First-principles data

DFT-PBEsol run on lead (Pb), (001) thin film, ~7 Å thick, outermost Pb replaced by Bi finished: DOS within ~0.2 eV of EF = 0.646 states/eV per atom
LDA (VWN) run on CdIn [P4/nmm, tetragonal] finished: DOS within ~0.2 eV of EF = 0.402 states/eV per atom
DFT-PBE run on (010)-oriented Sr2PdZnSi6 surface [Cm, monoclinic], 6.6 Å thin film (remark: doubtful) finished: DOS within ~0.2 eV of EF = 0.359 states/eV per atom
rev-vdW-DF2 run on (100)-oriented TiGaSb surface [Fdd2, orthorhombic], 3.9 Å thin film finished: DOS within ~0.2 eV of EF = 0.645 states/eV per atom
DFT (LDA) run on gallium antimonide (GaSb) [I-4m2, tetragonal], (100) face, 21.8 Å thin film (remark: doubtful) finished: DOS within ~0.2 eV of EF = 0.372 states/eV per atom
DFT-PBE run on (110)-oriented IrRhZnGe surface [F-43m, cubic], 4.3 Å thin film finished: DOS within ~0.2 eV of EF = 0.674 states/eV per atom
DFT-PBEsol run on (0001)-oriented hexagonal close-packed silver surface, 16.4 Å thin film finished: DOS within ~0.2 eV of EF = 0.303 states/eV per atom
DFT (LDA) run on BaAgNiP2 [I-4m2, tetragonal] finished: DOS within ~0.2 eV of EF = 0.625 states/eV per atom, GH = 34.44 GPa, VRH Young's modulus = 88.58 GPa, second-order elastic constant C11 = 151.1 GPa, second-order elastic constant C12 = 58.22 GPa, second-order elastic constant C13 = 60.47 GPa